| formula | symmetry | method | result |
|---|---|---|---|
| TaNb2In | P4/mmm | r2SCAN | density of states at the Fermi level with spin-orbit coupling 0.53 per eV per atom |
| Ca2ZrPt3Ge4 | P-4m2 | r2SCAN | density of states at the Fermi level with spin-orbit coupling 0.37 per eV per atom |
| MgCuSn | P63mc | r2SCAN | density of states at the Fermi level with spin-orbit coupling 0.46 per eV per atom |
| TaW | Cmmm | r2SCAN | density of states at the Fermi level with spin-orbit coupling 0.76 per eV per atom; cohesive energy with SOC 7.62 eV per atom |